DFT results

Sc3AlSe4Te2 (C2)
functional: hybrid DFT (HSE06)
volume: 26.3 Å³ per atom

(10-10) Hf6NiSe2 surface (P-62m), 6.3 Å thick
functional: hybrid DFT (HSE06)
workfunction: 3.84 eV

BeZnS2 (I-42d), neutral S vacancy, 32-atom cell
functional: DD-r2SCANH
theoretical largest gap near EF: 3.443 eV
theoretical E_LUMO − E_HOMO: 3.443 eV

Fe2Pd6Ag, (001) film, about 8 Å thick (on the ordered crystal's own axes), with Co for the outermost Fe
functional: DFT (r2SCAN)
workfunction: 4.61 eV

CaRuRhC2 (I-4m2)
functional: rev-vdW-DF2
remark: doubtful: it includes the strain energy of another functional's geometry
heat of formation: 0.10 eV per atom

(100) AuGaSe2 surface (Pna21), 10.1 Å thick
functional: DFT-LDA
electron affinity (EA): 4.91 eV

(010) SrSbO2Cl surface (P21/m), 4.2 Å thick
functional: r2SCAN+rVV10
ionization potential: 5.87 eV

Mg3Pt3Al2 (P63/mcm), neutral Mg-on-Pt antisite (Mg_Pt), supercell of 32 atoms
functional: DFT (PBEsol)
DOS near EF (about ±0.4 eV): 0.328 states/eV per atom

(100) La2YNi surface (Pnma), 10.4 Å thick
functional: hybrid DFT (HSE06)
workfunction: 2.85 eV

Ca3Pd4Al4 (I-42m), neutral missing Al atom (v_Al), 33-atom supercell, referenced to the pure elements
functional: DFT (PBEsol)
E_form: 1.41 eV

Rb2YScS4, (11-20) film, about 8 Å thick, with K for the outermost Rb
functional: DFT-LDA
ionization potential: 4.88 eV

(010) Sr2SbSnP surface (P21/m), 13.2 Å thick
functional: DFT (r2SCAN)
surface formation energy: 0.62 J/m^2

(11-20) Au4In2Sb surface (R-3m), 9.0 Å thick
functional: DFT (PBEsol)
workfunction: 4.27 eV

Mg2CdZn3S6 (Cm), Cl incorporated on the S sublattice (Cl_S) (next to 2 Cd and 2 Zn), 1 of 12 replaced
functional: DFT (r2SCAN)
theoretical E_LUMO − E_HOMO: 0.000 eV

(001) CrNiP surface (Pnma), 6.7 Å thick
functional: DFT (r2SCAN)
remark: not the ground state
magnetic moment: 1.06 μB/atom

Mg2Ir5GaB2 (P4/mbm), Zn incorporated on the Ga sublattice (Zn_Ga), 1 of 4 replaced
functional: r2SCAN+rVV10
substitution energy: 0.74 eV

BaPdCuGa2 (P4/nmm), (110) surface, 6.5 Å film
functional: DFT-LDA
DOS near EF (about ±0.2 eV): 0.442 states/eV per atom

Mg2Cd3Se2Te3 (Imm2), neutral missing Te atom (v_Te) (next to 4 Mg), supercell of 30 atoms
functional: AM05
theoretical largest gap near EF: 0.794 eV
theoretical E_LUMO − E_HOMO: 0.794 eV

Y3Au5 (P-62m)
functional: DFT (PBEsol)
volume: 21.4 Å³ per atom

(101) Y5CuGa4 surface (P4/mmm), 10.2 Å thick
functional: r2SCAN+SOC
workfunction: 3.72 eV

MoCoGa (I4mm)
functional: r2SCAN+rVV10
magnetic moment: 0.24 μB/atom

AgInHfS3 (Cmcm), (010) surface, 15.0 Å film
functional: DFT (r2SCAN)
theoretical minimum vertical band gap: 0.820 eV

Fe2Pt, thin film exposing the (001) face, thickness of about 11 Å, with substitution of the outermost Fe by Ni
functional: hybrid DFT (HSE06)
DOS near EF (about ±0.2 eV): 0.335 states/eV per atom
spin polarization P close to the Fermi level: -32.83 %
highest spin moment of any atom: 3.431 μ_B

Rb3NbSe2Te2 (Fmm2)
functional: optB88-vdW
theoretical energy gap: 1.35 eV

(110) Ba2PN3 surface (Cmcm), 5.5 Å thick
functional: hybrid DFT (HSE06)
theoretical energy gap: 1.29 eV

Li2Cd2PSb (R3m), neutral Cd self-interstitial (Cd_i), 24-atom supercell, referenced to the pure elements
functional: MS1
remark: doubtful: it includes the strain energy of another functional's geometry
E_form: 2.01 eV

IrNi3Se8, neutral Ni vacancy in a sheet, 36-atom cell
functional: DFT (r2SCAN)
workfunction: 5.29 eV

Ba2SrZn2Ga2 (R-3m), neutral Sr vacancy, 28-atom cell
functional: r2SCAN+rVV10
DOS near EF (about ±0.4 eV): 0.817 states/eV per atom

Ti2NbSn (Fm-3m), Al substituting for Sn, 1 in 8
functional: r2SCAN+D3(BJ)
substitution energy: 0.24 eV

SrFeCoSi2, thin film exposing the (100) face, thickness of about 12 Å, with substitution of the outermost Sr by Eu
functional: DFT (PBEsol)
workfunction: 4.17 eV

V4AuSiB2 (Amm2)
functional: DFT (PBEsol)
DOS near EF (about ±0.4 eV): 0.588 states/eV per atom

Ba2Cu2Cr2Te5S (Pm)
functional: hybrid DFT (HSE06)
remark: doubtful: it includes the strain energy of another functional's geometry
energy relative to the composition-weighted average of BaCuCrTe3 and BaCuCrS3 in their P21/m forms: 24.18 meV/atom